First-principles data

a free pair of neutral sulfur and xenon atoms (lowest-energy state found, μ > 0 for Xe(δ+) polarity) was studied in scalar-relativistic r²SCAN, where its electric dipole moment at an internuclear distance of 3.25 Å equals 0.83 D.
Within DFT-r2SCAN, wurtzite GaN with 16.7% Mg and 16.7% Si on the cation sublattice ((0001) film, in-plane biaxial strain -2%, a single quasi-random Ga₃₂Mg₈Si₈N₄₈ configuration) (remark: not checked against measurements) is found to have an electromechanical coupling coefficient k_t² of 0.9 %.
the gas-phase dissociative ionization e⁻ + InMe(SiH3) → In(SiH3)⁺ + CH3 + 2 e⁻ was studied in PBE0-D3(BJ)//ωB97X-D3(BJ) (remark: not checked against measurements), where its 0 K thermochemical threshold energy equals 8.36 eV.
A surface O atom (bonded to H and Si, and to Al of the adsorbate; 0.1 Å below the adsorbate-free surface's top heavy atom) beside the adsorbed product of the step O-AlEt2* + H2O → O-AlEt(OH)* + C2H6 (earlier: AlEt3 monomer binds at O-H and loses Et as C2H6) on (101) face of alpha-cristobalite SiO₂ carrying 4.9 hydroxyls per square nanometre as single silanols (θ = 0.61 nm⁻²) was studied in r²SCAN on r²SCAN+rVV10 geometries (remark: the product may have lower forms), where its ground-state QTAIM charge of O equals -1.52 e and its Q_Bader of O (final state, incl. core-hole charge) equals -0.93 e.
Within DFT-r2SCAN, V_N–C_N in cubic BN (ground-state structure at each charge state q) (remark: not checked against measurements) is found to have a lowest eigenvalue of the elastic dipole tensor in charge state 0 (positive for lattice expansion) of 0.4 eV, a median of the three elastic dipole tensor eigenvalues for the defect with charge 0 (positive when the crystal tends to expand) of 1.5 eV and a largest principal value of the elastic dipole tensor in charge state 0 (positive for lattice expansion) of 4.7 eV.
A Ga atom (bonded to 4 O at 1.83 to 1.90 Å) in low-density a-InGaZnO₄ (ρ = 5.24 g/cm³) (quenched, defect-free, sample ID 8) was studied in HSE06 on r²SCAN geometries (remark: such values missed their lab check; a learned potential made the glass; the sign means little, as η is near 1), where its ⁷¹Ga quadrupole coupling constant (C_Q) equals -14.6 MHz.
the reaction NH3* + O* → NH2* + OH* on Ir(111) precovered with 7.8 O per nm² (1.03 nm² cell) was studied in harmonic transition-state theory on r²SCAN+rVV10//rev-vdW-DF2 (remark: the same calculation in rev-vdW-DF2 missed its lab check on clean surfaces' barriers), where its log₁₀(k1/s⁻¹), forward step, per site with θ = 1 for each adsorbed reactant, T = 200 °C equals 4.6, its log₁₀(k1/s⁻¹), forward step, per site with θ = 1 for each adsorbed reactant, T = 300 °C equals 6.2, its log₁₀(k1/s⁻¹), forward step, per site with θ = 1 for each adsorbed reactant, T = 400 °C equals 7.3 and its log10 of the backward rate constant in site⁻¹ s⁻¹ at 300 °C and unit coverages equals 13.1.
Within r²SCAN on rescaled PBEsol geometries, a freestanding 0.4 nm (110) film of cubic CoAl in Pm3̄m (at 300 K, for charge transport in the [001] direction in a slab of 2 atomic planes) (remark: not checked against measurements; functionals differ widely on its moments) is found to have a width-normalized ballistic conductance at ΔEF = -0.2 eV of 8.18 G₀/nm, a width-normalized ballistic conductance at ΔEF = -0.1 eV of 8.02 G₀/nm, a width-normalized ballistic conductance at ΔEF = +0.1 eV of 7.80 G₀/nm and a width-normalized ballistic conductance at ΔEF = +0.2 eV of 7.30 G₀/nm.
Within DFT (LDA), rock salt AlN with Mg on 8.33% of the cation sites and Ti on 8.33% of the cation sites (stress-free, one quasi-random Al40Mg4Ti4N48 cell) (remark: not checked against measurements) is found to have a unit-cell edge length a of 4.050 Å.
vacancy-compensated Gd-doped Pca2₁ HfO₂, Gd on 6.25% of cation sites and vacancies on 1.56% of O sites ((001) film, in-plane biaxial strain -1%, a single quasi-random Hf₃₀Gd₂O₆₃ configuration) was studied in r²SCAN+rVV10 (remark: not checked against measurements), where its unit-cell edge length a equals 5.198 Å, its cell parameter b equals 4.986 Å and its c equals 5.110 Å.
vacancy-compensated Zn-doped Pca2₁ Hf₀.₅Zr₀.₅O₂, Zn on 3.12% of cation sites and vacancies on 1.56% of O sites (zero external stress, single Zr₁₆Hf₁₅ZnO₆₃ SQS cell, lowest-lying free (unconstrained) switching path found, 32-f.u. cell) was studied in DFT (LDA) (remark: not checked against measurements), where its polarization reversal barrier equals 33.0 meV per formula unit.
Within r²SCAN+rVV10, GaMe3 adsorbed on hydroxylated monoclinic HfO2(001), with 7.6 bridging OH per nm² (coverage 0.95 × 10¹⁴ cm⁻², molecular state) is found to have an adsorbate charge state from Bader charge analysis (net charge, electron gain negative) of -0.04 e and an E_vac(after adsorption) − E_vac(before adsorption) of 0.23 eV.
the gas-phase reaction ScCp2I → ScCp2 + I was studied in PBE0-D3(BJ) (remark: not checked against measurements), where its bond dissociation energy at 298 K (as an enthalpy) equals 347.0 kJ/mol and its reaction entropy at 298 K and 1 bar equals 138 J/(mol K).
Within r²SCAN+rVV10 with HSE06 band edges, the point defect W_Mo in 2H-MoTe₂ in P6₃/mmc (remark: a further charge may be stable) is found to have an only thermodynamically stable charge state of 0.00 e.
an adsorbed copper cluster of 6 atoms on clean TiN(100) (most stable horizontal arrangement) was studied in r²SCAN+rVV10 (remark: the flat form isn't level), where its d_min(Cu-Cu) in the cluster equals 2.33 Å, its nearest-neighbor distance to a surface N atom equals 1.92 Å, its cluster charge by Bader (QTAIM) partitioning equals -0.39 e, its Hirshfeld-partitioned net spin moment on the supported cluster equals 0.0 μB and its adhesion energy of the cluster to the support, without cluster relaxation energy (positive = attractive) equals 6.92 eV.
Within RPBE//rev-vdW-DF2, the reaction Ru(tmm)(CO)3* → Ru(tmm)(CO)2* + CO* on Ru(0001) precovered with 3.1 tmm per nm² (1.59 nm² cell, tmm: trimethylenemethane) (remark: getting through the layer probably has a higher barrier; the reactant is unbound in this method, so this means little) is found to have an intrinsic activation energy of the surface step, from the adsorbed reactant of 3.66 eV.
polar orthorhombic (Pca21) HfO2 with La on 6.25% of the cation sites and F on 3.12% of the anion sites (stress-free, one quasi-random Hf30La2O62F2 cell, uniform polarization reversal through the tetragonal structure) was studied in HSE06 on r²SCAN+rVV10 geometries (remark: not checked against measurements; the tetragonal structure is distorted), where its polarization reversal barrier equals 64.2 meV per formula unit.
the gas-phase dissociative electron attachment e⁻ + nPrSH → CH2CH2SH⁻ (as loosely held pieces) + CH3 (parent molecule: 1-propanethiol) was studied in r²SCAN-D4//ωB97X-D3(BJ) (remark: not checked against measurements), where its 0 K thermochemical threshold energy equals 1.57 eV.
Within scalar-relativistic PBE0, a free pair of neutral bromine and cesium atoms (lowest electronic state found, classical scattering, repulsive part of the potential, vs. center-of-mass energy) (remark: not checked against measurements) is found to have a transport cross section at 100 eV of 5.72 Å², a transport cross section at 300 eV of 3.44 Å², a transport cross section at 1000 eV of 1.84 Å² and a transport cross section at 3000 eV of 0.958 Å².
the gas-phase dissociation SbOBr2 → SbOBr + Br was studied in CCSD(T)//ωB97X-D3(BJ) (remark: not checked against measurements), where its bond strength (BDE, 0 K) equals 0.99 eV.
transfer of the cyclo-CCHCHCHCH ligand from the Ni adatom of Ni(cyclo-CCHCHCHCH)* to the Ni(111) surface was studied in RPBE//rev-vdW-DF2 (remark: this method puts whole depositions too far uphill), where its ΔrE for separately adsorbed species equals 0.70 eV.
the CF₃OCF₂⁺ + H + 2e⁻ channel in electron ionization of gaseous CF₃OCHF₂ (parent molecule: difluoromethyl trifluoromethyl ether) was studied in CCSD(T)//ωB97X-D3(BJ), where its 0 K thermochemical threshold energy equals 12.63 eV.
Ge on Si's site next to Zn on Si's site in diamond cubic Si in Fd-3m (charge +1, spin 3/2, about C3v symmetry) was studied in r²SCAN on HSE06 geometries (remark: the ground state is unsure; probably depends on the cell's size; sensitive to the k-mesh), where its integrated spin density summed over all Ge sites equals 0.22 electrons, its integrated spin density summed over all Si sites equals 2.50 electrons and its integrated spin density summed over all Zn sites equals 0.29 electrons.
Within rev-vdW-DF2, CH₃CO on Mo(321) (remark: this method missed its lab check) is found to have a ΔEf (vs. CH₄(g), H₂O(g), H₂(g)) of 0.58 eV.